Simulation summary

Ni2SnTb2(100) surface (P4/mbm, no. 127), thickness t = 7.2 Å / MACE-MPA-0 (machine-learned potential) / surface energy 1.16 J/m2
Co2Fe2Ge(0001) surface (R-3m, no. 166), thickness t = 12.4 Å / MACE-MPA-0 (machine-learned potential) / surface energy 2.31 J/m2
CuTe8V4(001) surface (F-43m, no. 216), thickness t = 5.4 Å / PBEsol / surface energy 0.41 J/m2
Fr3IrF6 (Fm-3m), (110) surface, 6.8 Å film / r2SCAN+D3(BJ) (remark: doubtful: the cells may differ in a second way, such as a distortion that only some of them made, so their differences needn't come from the stated change) / surface energy 0.26 J/m2
As2Ga3InN2(11-20) surface (R3m, no. 160), thickness t = 5.4 Å / PBEsol / surface energy 0.36 J/m2
Al4Cr2Zr(101) surface (I4/mmm, no. 139), thickness t = 3.9 Å / HSE06 (remark: doubtful: it includes the strain energy of another functional's geometry) / surface energy 1.67 J/m2
Ni2GeSi (P21/m), (001) surface, 5.7 Å film / SevenNet-l3i5 (machine-learned potential) / surface energy 1.02 J/m2
Cu3Ga3Pd(0001) surface (P63/m, no. 176), thickness t = 10.4 Å / rev-vdW-DF2 (remark: doubtful: it includes the strain energy of another functional's geometry) / surface energy 1.06 J/m2
Ag4Cu (C2/m), (001) surface, 11.4 Å film / HSE06 (remark: doubtful: it includes the strain energy of another functional's geometry) / surface energy 0.89 J/m2
BPtV(001) surface (Cmcm, no. 63), thickness t = 5.8 Å / HSE06 (remark: doubtful: it includes the strain energy of another functional's geometry) / surface energy 2.89 J/m2
AuCaGa(110) surface (C2/m, no. 12), thickness t = 7.8 Å / PBEsol / surface energy 1.27 J/m2
Cd3HgTe4(11-20) surface (P3m1, no. 156), thickness t = 9.2 Å / PET-OMAD-S+D3(BJ) (machine-learned potential) / surface energy 0.42 J/m2
dihafnium nitride(10-10) surface (P-3m1, no. 164), thickness t = 13.9 Å / r2SCAN / surface energy 2.78 J/m2
NbO8TaV2(010) surface (Immm, no. 71), thickness t = 9.8 Å / r2SCAN / surface energy 1.15 J/m2
CaLaZn(110) surface (I4mm, no. 107), thickness t = 12.7 Å / PBEsol / surface energy 0.78 J/m2
BaCaSb(100) surface (P4/nmm, no. 129), thickness t = 7.4 Å / r2SCAN+D3(BJ)+SOC / surface energy 0.57 J/m2
CoRh(10-10) surface (P-3m1, no. 164), thickness t = 4.5 Å / SOGGA (remark: doubtful: it includes the strain energy of another functional's geometry) / surface energy 2.82 J/m2
AuGaZn4(110) surface (P4/mmm, no. 123), thickness t = 4.8 Å / PET-OMat-S (machine-learned potential) / surface energy 0.39 J/m2
Pd7In (I4/mmm), (100) surface, 7.8 Å film / PBEsol / surface energy 1.77 J/m2
Al3LaO6(001) surface (C2/c, no. 15), thickness t = 10.9 Å / PBEsol / surface energy 1.60 J/m2
Na2CN2 (C2/m), (100) surface, 14.2 Å film / PBEsol / surface energy 0.60 J/m2
Ta5W4Zn(101) surface (P4/mmm, no. 123), thickness t = 12.7 Å / SevenNet-l3i5 (machine-learned potential) / surface energy 3.29 J/m2
Ge4Ti6Zr(0001) surface (R-3m, no. 166), thickness t = 7.0 Å / vdW-DF2 (remark: doubtful: it includes the strain energy of another functional's geometry) / surface energy 1.33 J/m2
Mg3Ga2Al (Ibam), (010) surface, 21.3 Å film / PBEsol / surface energy 0.72 J/m2